Q: What does HISS give for an As-vacancy defect near the Al<sub>2</sub>O<sub>3</sub>–In<sub>0.5</sub>Ga<sub>0.5</sub>As(001) (cation-terminated) interface (Al<sub>2</sub>O<sub>3</sub> on the lower cation-terminated (001) side of In<sub>0.5</sub>Ga<sub>0.5</sub>As, interface 2, site 4.8 Å into the In<sub>0.5</sub>Ga<sub>0.5</sub>As with a coordination shell of 2 Ga and 2 In) (remark: one site in one model; a metastable level in HSE06; the same calculation in HSE06 missed its lab check)?
A: The (+3/+2) charge transition level above the VBM of In<sub>0.5</sub>Ga<sub>0.5</sub>As is 0.30 eV.

Q: What does r²SCAN+rVV10 give for the reaction O-H* + Ti(NMe2)4 → O-Ti(NMe2)3* + HNMe2 (Ti(NMe2)4 = tetrakis(dimethylamido)titanium) on amorphous Al<sub>2</sub>O<sub>3</sub> with 7.2 OH per 100 Å² of surface (slab cell with a surface area of 1.11 nm²) (remark: not checked against measurements; one patch of a glass that a learned potential made; the slab has a lower form)?
A: The annealed-surface reaction energy, separated reactants to separated products is -2.18 eV.

Task: estimate the DFT-r2SCAN result for an In atom (with a share of the trapped electrons; neighbours O at 2.07, 2.09 and 2.21 Å; nearest metal Zn at 2.63 Å; 1.83 Å from the defect) at an O vacancy holding one H (charge -1; as H on metal; the missing O was bonded to 2 In, 1 Ga and 1 Zn; nearest metals Zn at 1.8 Å, In at 1.8 Å, Ga at 1.9 Å, In at 2.7 Å and Ga at 3.3 Å) in amorphous InGaZnO4 (cooled at 270 K/ps) (remark: such values missed their lab check, which had only other elements; a learned potential made the glass; it may ionize in a larger cell; metals trap two of the electrons, and in HSE06 such forms are almost never as stable as charge +1; includes a lasting rearrangement of the glass).
Answer: indium-115 quadrupolar coupling C_Q -343 MHz and quadrupolar asymmetry parameter η<sub>Q</sub> 0.60

Q: What does HSE06-D3//r²SCAN+rVV10 give for Mo(NMe2)4 adsorbed on amorphous SiO2 with 2.1 OSiMe3 and 2.1 OH per nm² (adsorbed as the whole molecule, 0.69 per square nanometre) (remark: not checked against measurements; one small patch, and a learned potential made the glass; the surface is metastable, as it has a lower form)?
A: The adsorption energy, defined as E(adsorbate/surface) − E(surface) − E(free adsorbate) is -0.83 eV.